Simulation summary

| formula | symmetry | case | functional | length of lattice vector a [angstrom] | c-axis lattice parameter [angstrom] | D_calc [g/cm³] | mean nearest-neighbor separation [angstrom] | minimum distance from Mg to its nearest neighbors [angstrom] | longest Mg bond length in the first coordination shell [angstrom] |
|---|---|---|---|---|---|---|---|---|---|
| magnesium cadmium zinc oxide (MgCdZnO₃) | P-3m1, No. 164 | uniaxial [0001] strain of -3% | r²SCAN | 3.123 | 14.94 | 6.580 | 2.159 | 2.122 | 2.131 |